When the reaction MoO2Cl2* → MoOCl2* + O* on Mo(110) precovered with 10.7 H per nm² (1.12 nm² cell) is calculated with rev-vdW-DF2 (remark: this method missed its lab check on clean surfaces' barriers; the layer rearranges into a higher form than its reference, and a lower one may exist), the E$_a$,app (from the gas-phase reactant) is -3.68 eV and the difference in gas-referenced transition-state energy between the covered and clean surfaces (covered − clean) is 1.02 eV.
We ran r2SCAN+rVV10//rev-vdW-DF2 on the reaction Ru(PhEt)(chd)* → Ru(cyclo[C(CHCH3)CHCHCHCHCH])(chd)* + H* on Ru(0001) precovered with 5.0 H per nm² (1.59 nm² cell, PhEt: ethylbenzene, chd: 1,3-cyclohexadiene) (remark: the same calculation in rev-vdW-DF2 missed its lab check on clean surfaces' barriers; the search may have missed a lower arrangement of the layer; any barrier to entering the layer is left out) and found that its E$_a$,app (from the gas-phase reactant) is -1.98 eV.